Relaxed structures from a DFT study of interstitial H in amorphous In-Sn-Zn oxide (In:Sn:Zn = 3:1:2)

They can include metastable forms and reference structures, such as a clean host or a free molecule. Learned potentials proposed many of the starting structures, and made any amorphous part.

A periodic cell (HIn30O85Sn10Zn20, charge -1), relaxed in HSE06:
146
Lattice="12.3148 0 0 0 12.3148 0 0 0 12.3148" pbc="T T T"
In 3.535 3.871 0.122
O 11.076 11.534 0.084
In 3.043 10.336 0.192
O 3.672 8.236 0.336
In 7.796 2.541 0.368
Zn 11.44 2.714 0.474
Zn 1.877 1.467 0.61
O 2.129 5.27 0.625
O 1.554 11.808 0.555
O 10.178 8.393 0.664
In 9.975 5.473 0.823
Zn 6.693 11 0.801
O 11.927 4.604 0.879
O 6.206 1.313 0.964
Zn 2.236 7.154 0.982
O 6.777 9.044 1.026
Sn 6.634 5.314 1.116
O 8.236 6.506 1.131
O 8.965 0.912 1.258
O 4.974 4.218 1.49
Sn 11.846 8.052 1.599
In 5.154 8.063 1.843
Zn 8.568 8.322 1.774
O 11.626 1.463 1.934
O 2.091 2.727 2.137
O 7.775 3.929 2.104
In 12.312 11.812 2.06
O 2.954 9.938 2.242
In 1.066 4.608 2.408
O 10.768 6.624 2.519
O 1.203 7.606 2.626
O 11.972 9.805 2.573
O 6.28 11.396 2.765
O 5.834 6.325 2.884
In 6.125 1.211 3.017
Sn 9.901 1.279 2.991
O 8.766 9.734 2.98
In 4.319 10.918 3.363
In 4.531 4.688 3.452
O 2.658 5.354 3.61
O 1.396 12.049 3.614
O 10.147 3.081 3.725
O 5.191 8.937 3.789
O 4.22 0.625 3.883
In 2.323 1.629 3.864
In 1.626 9.366 3.865
O 10.833 12.091 3.893
O 8.052 1.39 4.016
O 5.714 3.028 4.017
In 8.177 3.78 4.105
O 0.109 4.881 4.248
In 10.378 10.066 4.218
In 7.131 9.939 4.259
In 10.878 6.259 4.578
Zn 6.049 6.878 4.949
O 3.131 10.583 5.074
O 0.577 1.822 5.158
O 9.167 5.284 5.206
O 7.491 8.038 5.191
O 10.37 8.175 5.226
O 0.093 9.985 5.235
Zn 11.437 3.237 5.278
O 2.589 8.025 5.316
In 1.829 6.012 5.378
O 3.223 2.875 5.452
O 5.048 5.225 5.501
In 0.342 12.061 5.533
O 8.731 10.461 5.646
O 5.681 10.716 5.843
Zn 4.067 12.242 5.945
Zn 8.222 1.644 5.986
Sn 5.243 3.166 6.024
O 7.302 3.431 6.062
Sn 4.121 9.19 6.097
O 0.025 6.711 6.29
Sn 8.873 8.605 6.543
O 9.891 2.632 6.558
Zn 12.146 8.614 6.658
O 5.124 1.282 6.842
In 1.691 2.496 6.844
O 0.231 3.974 6.822
O 5.15 7.643 6.773
O 2.144 0.136 6.875
In 8.846 4.599 7.167
Zn 7.055 11.267 7.188
O 11.243 11.905 7.165
O 2.371 5.579 7.428
Zn 4.375 5.79 7.4
O 8.119 0.638 7.604
O 8.47 6.928 7.761
O 4.923 3.781 7.921
O 10.449 9.008 7.86
O 7.614 9.486 7.905
O 3.759 10.018 7.916
In 10.178 1.159 8.037
H 0.21 1.708 7.965
Sn 0.147 5.514 8.021
O 0.842 9.72 8.106
O 10.462 5.205 8.394
In 6.574 7.783 8.405
Sn 2.185 11.199 8.525
In 4.242 1.793 8.73
O 2.438 2.789 8.803
Sn 11.384 10.631 8.75
O 8.017 4.015 9.005
O 5.556 6.154 9.067
O 12.147 7.157 9.08
O 6.564 11.469 9.245
Zn 7.233 0.996 9.364
Zn 2.64 4.871 9.404
In 10.043 7.207 9.363
O 3.61 12.27 9.438
O 0.547 12.011 9.475
O 10.711 2.309 9.657
In 0.51 2.373 9.677
Zn 8.117 10.332 9.72
O 9.815 11.625 9.662
In 6.082 4.191 9.812
O 0.674 4.558 9.859
In 4.819 10.559 9.876
O 5.738 2.019 10.12
O 2.516 6.879 10.058
In 9.695 4.019 10.221
In 1.116 8.406 10.153
O 5.673 8.66 10.184
O 8.66 8.459 10.419
O 11.647 9.566 10.429
O 2.546 9.992 10.471
O 4.139 4.715 10.663
In 4.388 6.989 10.792
O 8.339 1.442 10.914
O 10.387 5.859 11.063
Zn 0.337 12.006 11.348
Zn 0.289 5.597 11.535
O 0.408 1.79 11.635
Zn 7.133 8.152 11.625
Zn 10.077 9.561 11.554
Sn 9.446 0.066 11.72
O 7.007 4.245 11.741
Zn 5.006 0.967 11.781
O 8.243 10.827 11.819
O 3.382 1.946 11.882
O 4.901 11.255 11.995
O 0.558 7.541 12.21
O 9.699 3.485 12.298
O 5.806 6.757 12.303

A periodic cell (HIn30O85Sn10Zn20, charge -1), relaxed in r2SCAN:
146
Lattice="12.3148 0 0 0 12.3148 0 0 0 12.3148" pbc="T T T"
O 5.644 6.79 0.036
In 3.499 3.797 0.125
O 3.551 8.238 0.238
In 2.956 10.304 0.227
O 10.938 11.438 0.182
In 7.718 2.562 0.323
O 2.014 5.159 0.408
Zn 11.432 2.696 0.505
Zn 1.778 1.439 0.579
Zn 2.111 7.066 0.597
O 1.474 11.755 0.567
O 8.149 6.683 0.833
Zn 6.61 10.931 0.836
O 6.081 1.435 0.931
In 9.778 5.309 0.946
O 11.778 4.582 0.951
Sn 6.544 5.387 1.103
O 6.679 9.011 1.211
O 8.855 0.934 1.273
Sn 11.575 8.141 1.278
O 4.933 4.213 1.514
O 11.602 1.427 1.945
In 4.944 8.088 1.902
O 2.067 2.793 2.045
O 7.966 4.197 2.02
O 0.765 7.01 1.985
Zn 8.525 8.091 2.08
In 12.255 11.757 2.105
O 2.971 9.763 2.322
In 1.022 4.771 2.36
O 10.306 6.848 2.467
O 12.086 9.716 2.61
O 6.285 11.419 2.773
O 5.806 6.358 2.881
O 8.868 9.687 2.946
In 6.103 1.242 2.986
Sn 9.861 1.273 2.988
H 0.689 7.354 3.228
In 4.314 10.928 3.355
In 4.439 4.699 3.492
O 2.632 5.59 3.531
O 10.105 3.095 3.693
O 1.368 12.045 3.656
O 4.186 0.675 3.786
In 2.281 1.662 3.755
O 5.889 3.139 3.943
O 5.201 8.951 3.898
O 10.817 12.103 3.913
O 8.02 1.364 4.001
In 8.16 3.856 4.089
In 1.561 9.533 4.093
O 0.483 7.65 4.224
In 7.18 9.983 4.241
O 0.059 4.825 4.307
In 10.445 10.055 4.282
In 10.93 6.383 4.519
Zn 6.065 6.939 4.938
O 3.372 3.065 5.146
O 3.193 10.692 5.114
O 0.712 1.984 5.2
O 9.213 5.323 5.214
O 7.548 8.06 5.17
Zn 11.392 3.264 5.28
In 1.757 6.301 5.327
O 10.38 8.213 5.388
O 0.02 10.16 5.431
O 5.118 5.275 5.493
O 2.709 8.176 5.482
In 0.357 12.236 5.641
O 8.751 10.501 5.657
Zn 3.941 0.025 5.92
Zn 8.198 1.612 5.927
O 5.769 10.75 5.854
Sn 5.32 3.217 5.979
O 7.333 3.441 6.082
Sn 4.261 9.279 6.123
O 9.844 2.603 6.51
O 12.277 6.63 6.511
In 1.895 3.177 6.618
Sn 8.853 8.664 6.615
O 5.064 1.323 6.75
Zn 12.052 8.588 6.703
O 5.21 7.651 6.801
O 2.138 0.143 6.918
O 12.302 3.713 7.141
In 8.825 4.599 7.161
O 2.402 5.287 7.187
O 11.234 12.079 7.238
Zn 7.001 11.291 7.265
Zn 4.361 5.816 7.357
O 7.986 0.684 7.593
O 8.458 6.969 7.847
O 4.853 3.765 7.882
O 10.425 9.094 7.972
O 7.616 9.527 8.001
O 3.834 10.061 7.962
In 9.99 1.192 8.087
Sn 12.285 5.435 8.126
O 0.827 9.77 8.15
In 6.553 7.796 8.442
O 10.322 5.183 8.515
O 2.304 2.708 8.639
Sn 2.217 11.24 8.551
In 4.178 1.796 8.67
Sn 11.366 10.736 8.76
O 7.969 3.886 8.982
O 5.553 6.122 9.044
O 12.04 7.143 9.153
O 6.548 11.486 9.305
Zn 7.149 1.022 9.392
Zn 2.576 4.943 9.433
O 10.825 2.346 9.543
In 9.966 7.205 9.481
O 0.583 12.233 9.456
O 3.641 12.306 9.493
In 0.573 2.262 9.695
O 2.644 6.955 9.67
O 9.768 11.691 9.694
In 6.036 4.173 9.793
Zn 8.092 10.325 9.846
O 0.672 4.534 9.893
In 4.815 10.537 9.938
In 1.146 8.425 10
O 5.656 2.032 10.126
In 9.639 3.946 10.24
O 5.774 8.654 10.267
O 2.563 10.032 10.441
O 11.809 9.852 10.53
O 4.083 4.691 10.64
In 4.382 6.993 10.734
O 8.839 8.574 10.678
O 8.346 1.494 10.859
O 10.292 5.811 11.16
Zn 0.233 11.801 11.335
Zn 0.096 5.566 11.539
O 0.291 1.694 11.654
O 6.969 4.303 11.729
Sn 9.358 0.058 11.756
Zn 4.903 0.929 11.751
O 3.262 1.892 11.791
O 0.525 7.519 11.823
Zn 7.193 8.13 11.826
Zn 10.299 9.478 11.769
O 8.068 10.893 11.854
O 4.833 11.24 12.074
O 9.664 3.372 12.274

A periodic cell (HIn30O85Sn10Zn20, charge -1), relaxed in HSE06:
146
Lattice="12.3148 0 0 0 12.3148 0 0 0 12.3148" pbc="T T T"
O 5.661 6.775 0.02
In 3.516 3.831 0.095
O 10.921 11.442 0.164
In 7.725 2.556 0.314
O 3.576 8.258 0.301
In 2.945 10.319 0.258
O 2.031 5.161 0.433
Zn 11.427 2.703 0.513
Zn 1.77 1.466 0.593
Zn 2.121 7.074 0.601
O 1.46 11.776 0.582
O 8.155 6.648 0.824
Zn 6.607 10.922 0.841
O 6.093 1.444 0.941
O 11.781 4.595 0.943
In 9.79 5.313 0.918
Sn 6.552 5.365 1.09
O 6.732 8.999 1.173
O 8.853 0.934 1.252
Sn 11.589 8.139 1.301
O 4.919 4.238 1.506
O 11.568 1.403 1.926
In 5.021 8.067 1.862
O 7.957 4.179 2.019
O 0.775 7.018 1.996
O 2.015 2.788 2.088
Zn 8.542 8.072 2.067
In 12.259 11.76 2.128
O 2.897 9.852 2.346
In 1.021 4.779 2.365
O 10.31 6.842 2.459
O 12.072 9.723 2.619
O 6.275 11.41 2.781
O 5.829 6.34 2.862
In 6.08 1.229 2.986
Sn 9.837 1.248 2.97
O 8.858 9.657 2.969
H 0.697 7.36 3.247
In 4.321 10.899 3.37
In 4.452 4.709 3.485
O 2.625 5.539 3.582
O 10.088 3.048 3.703
O 1.335 12.075 3.696
O 4.169 0.655 3.788
In 2.271 1.668 3.78
O 5.224 8.935 3.814
O 5.857 3.122 3.938
O 10.779 12.082 3.877
O 8.001 1.353 3.982
In 8.165 3.837 4.076
In 1.556 9.545 4.097
O 0.494 7.657 4.229
In 7.178 9.958 4.248
O 0.025 4.842 4.282
In 10.437 10.05 4.281
In 10.919 6.386 4.514
Zn 6.047 6.962 4.923
O 3.202 10.679 5.12
O 0.719 1.98 5.241
O 3.368 3.038 5.181
O 9.224 5.289 5.213
O 7.541 8.06 5.202
Zn 11.4 3.259 5.261
In 1.763 6.321 5.34
O 10.374 8.204 5.387
O 0.015 10.167 5.426
O 5.136 5.264 5.477
O 2.722 8.183 5.478
O 8.752 10.488 5.649
In 0.375 12.231 5.675
Zn 3.912 0.041 5.908
Zn 8.202 1.593 5.916
O 5.761 10.693 5.857
Sn 5.317 3.204 5.967
O 7.33 3.421 6.051
Sn 4.229 9.291 6.181
O 9.841 2.583 6.523
O 12.309 6.649 6.523
In 1.894 3.208 6.628
Sn 8.859 8.673 6.62
O 5.061 1.318 6.747
Zn 12.046 8.604 6.702
O 5.201 7.663 6.799
O 2.139 0.097 6.934
O 12.308 3.766 7.109
In 8.848 4.53 7.142
O 2.43 5.3 7.197
Zn 4.396 5.801 7.335
Zn 6.982 11.279 7.273
O 11.249 12.083 7.256
O 7.991 0.671 7.592
O 4.868 3.753 7.865
O 8.47 7.008 7.863
O 10.437 9.119 7.958
O 7.623 9.53 8.002
O 3.816 10.053 8.002
In 9.987 1.173 8.093
Sn 12.26 5.453 8.123
O 0.835 9.782 8.172
In 6.557 7.8 8.421
O 10.308 5.191 8.494
O 2.288 2.661 8.615
Sn 2.212 11.245 8.587
In 4.173 1.791 8.655
Sn 11.377 10.739 8.768
O 7.976 3.9 8.978
O 5.572 6.125 9.036
O 12.03 7.148 9.163
O 6.528 11.476 9.304
Zn 7.14 1.005 9.398
Zn 2.572 5.012 9.412
O 10.835 2.368 9.503
In 9.96 7.206 9.472
O 0.583 12.235 9.468
O 3.644 12.308 9.495
In 0.573 2.274 9.693
O 2.657 7 9.711
O 9.781 11.692 9.693
In 6.036 4.169 9.774
Zn 8.094 10.324 9.838
O 0.682 4.553 9.863
In 1.139 8.438 10.014
In 4.807 10.54 9.964
O 5.645 2.037 10.104
In 9.645 3.947 10.223
O 5.776 8.653 10.246
O 11.819 9.856 10.525
O 2.56 10.042 10.478
O 4.082 4.708 10.613
In 4.412 7.003 10.722
O 8.866 8.574 10.677
O 8.355 1.484 10.856
O 10.29 5.802 11.136
Zn 0.227 11.828 11.351
Zn 0.099 5.581 11.529
O 0.298 1.728 11.644
O 6.94 4.274 11.726
Sn 9.343 0.043 11.751
Zn 4.902 0.942 11.767
O 3.275 1.919 11.838
O 0.539 7.523 11.83
Zn 7.225 8.114 11.8
Zn 10.331 9.475 11.768
O 8.044 10.906 11.834
O 4.818 11.241 12.085
O 9.657 3.386 12.256

A periodic cell (In30O85Sn10Zn20), relaxed in r2SCAN:
145
Lattice="12.3148 0 0 0 12.3148 0 0 0 12.3148" pbc="T T T"
In 3.523 3.821 0.15
O 5.655 6.756 0.052
In 3.013 10.316 0.24
O 11.044 11.51 0.17
In 7.771 2.547 0.309
O 3.571 8.226 0.299
Zn 11.461 2.699 0.501
O 2.043 5.2 0.528
Zn 1.856 1.44 0.585
O 1.539 11.779 0.586
O 8.173 6.658 0.815
Zn 2.156 7.079 0.793
Zn 6.698 10.908 0.825
O 6.162 1.379 0.927
In 9.806 5.305 0.922
O 11.816 4.597 0.987
Sn 6.583 5.35 1.103
O 6.728 8.985 1.174
O 8.931 0.94 1.265
Sn 11.494 8.223 1.308
O 4.987 4.16 1.522
In 5.016 8.05 1.9
O 11.662 1.479 1.978
O 8.017 4.167 2.011
Zn 8.5 8.095 2.05
O 2.128 2.756 2.077
In 12.288 11.8 2.098
O 0.739 7.161 2.312
O 2.977 9.797 2.321
In 1.048 4.639 2.409
O 10.331 6.834 2.446
O 12.074 9.761 2.598
O 6.332 11.386 2.768
O 5.86 6.317 2.887
O 8.881 9.671 2.943
In 6.152 1.214 2.983
Sn 9.906 1.288 2.997
In 4.363 10.906 3.362
In 4.491 4.656 3.492
O 2.683 5.553 3.474
O 10.146 3.103 3.723
O 0.628 7.525 3.732
O 1.394 12.017 3.669
O 4.24 0.649 3.8
In 2.336 1.615 3.79
O 5.212 8.916 3.882
O 10.854 12.11 3.917
O 8.063 1.363 4.001
O 5.929 3.108 3.958
In 1.587 9.558 4.007
In 8.181 3.837 4.089
O 0.108 4.812 4.321
In 7.197 9.956 4.25
In 10.454 10.07 4.274
In 10.934 6.341 4.472
Zn 6.088 6.903 4.946
O 3.213 10.669 5.107
O 0.748 1.951 5.219
O 3.4 3.056 5.154
O 9.231 5.315 5.2
In 1.805 6.252 5.242
O 7.568 8.029 5.156
Zn 11.418 3.221 5.312
O 10.436 8.19 5.321
O 2.625 8.172 5.434
O 0.067 10.096 5.389
O 5.124 5.25 5.497
O 8.778 10.467 5.657
In 0.398 12.191 5.658
Zn 8.231 1.609 5.935
O 5.768 10.716 5.859
Sn 5.352 3.192 5.994
Zn 4.003 12.283 5.952
O 7.363 3.435 6.097
Sn 4.226 9.241 6.121
O 0.038 6.68 6.388
O 9.877 2.58 6.533
In 1.927 3.147 6.628
Sn 8.896 8.611 6.582
Zn 12.12 8.608 6.723
O 5.087 1.305 6.772
O 5.187 7.623 6.782
O 2.171 0.102 6.934
O 0.023 3.729 7.125
In 8.856 4.616 7.16
O 2.375 5.3 7.206
Zn 7.046 11.247 7.248
O 11.27 12.014 7.24
Zn 4.368 5.777 7.364
O 8.012 0.648 7.583
O 8.474 6.926 7.808
O 4.859 3.753 7.889
O 10.455 9.041 7.945
O 7.645 9.481 7.967
O 3.834 10.019 7.97
In 10.025 1.14 8.081
Sn 0.073 5.474 8.062
O 0.841 9.742 8.188
In 6.568 7.768 8.422
O 10.408 5.21 8.467
O 2.325 2.689 8.645
Sn 2.23 11.207 8.573
In 4.195 1.772 8.689
Sn 11.387 10.687 8.792
O 8.018 3.927 8.992
O 5.547 6.111 9.042
O 12.118 7.142 9.134
O 6.6 11.44 9.323
Zn 7.175 0.987 9.376
In 10.021 7.201 9.44
O 10.845 2.31 9.544
Zn 2.591 4.929 9.481
O 0.59 12.189 9.48
O 3.664 12.272 9.508
In 0.587 2.289 9.692
O 9.794 11.668 9.681
In 6.067 4.162 9.79
O 2.597 6.932 9.8
Zn 8.133 10.284 9.818
O 0.688 4.54 9.896
In 4.848 10.516 9.935
O 5.697 2.016 10.111
In 1.127 8.413 10.129
In 9.72 3.969 10.2
O 5.77 8.622 10.256
O 11.721 9.725 10.547
O 2.556 10.011 10.483
O 8.794 8.497 10.607
O 4.106 4.688 10.662
In 4.391 6.984 10.754
O 8.358 1.447 10.86
O 10.368 5.823 11.148
Zn 0.303 11.883 11.359
Zn 0.128 5.556 11.563
Sn 9.432 0.064 11.745
O 0.367 1.741 11.663
O 6.992 4.278 11.726
Zn 4.959 0.927 11.761
O 3.33 1.914 11.799
Zn 7.199 8.066 11.787
Zn 10.15 9.489 11.78
O 8.261 10.792 11.898
O 0.536 7.5 12.076
O 4.903 11.223 12.067
O 9.715 3.377 12.233
